When a Ga atom (bonded to 5 O at 1.91 to 2.03 Å) in indium gallium oxide (amorphous, 1 In per 2 Ga) (quenched, defect-free, sample ID 4) is calculated with LAK on r2SCAN geometries (remark: such values missed their lab check; a learned potential made the glass), the quadrupole interaction constant C_Q of the ⁷¹Ga nucleus is -13.8 MHz.